First-principles data

Cu2CdGeSeS3 in Cm, neutral Cu vacancy, Cu-rich by r²SCAN => E_form 0.53 eV
La-In compound La3In5 in Cmcm, No. 63, neutral vacant In site, 4c site (0, 0.52, 0.25), under In-rich conditions by r²SCAN => E_form 1.29 eV
indium aluminum arsenide (InAl3As4) in P-43m, No. 215, neutral vacant As site, in the arsenic-rich limit by r²SCAN => E_form 3.97 eV
Mn1 P1 S3 in C2/m, No. 12, neutral vacant Mn site, in the manganese-rich limit by r2SCAN+rVV10 => E_form 3.41 eV
Sm3Ir2Si2 in Cmcm, neutral Ir vacancy, site 4c at 0 0.32 0.25, Ir-rich by r²SCAN => E_form 2.51 eV
hexagonal Mn5Si3 in P63/mcm, No. 193, neutral vacant Si site, in the silicon-rich limit by r²SCAN => E_form 2.72 eV
In4 N12 P6 S1 in Cm, No. 8, neutral vacant In site, 2a position, fractional coordinates 0, 0, 0, indium-rich environment by r²SCAN => E_form -1.17 eV
cadmium zinc oxide (Cd5ZnO6) in C2/m, No. 12, neutral vacant Zn site, in the zinc-rich limit by r²SCAN => E_form 4.60 eV